DFT results

With HISS, we obtain for a near-interface O vacancy with Cl incorporated in an amorphous Al$_{2}$O$_{3}$/bixbyite In$_{2}$O$_{3}$(001) stack (2.4 Å into the bixbyite In2O3 from interface 1) (remark: one site in one model; shallow levels aren't counted) a charge state stable throughout the bixbyite In$_{2}$O$_{3}$ bandgap of 1 e.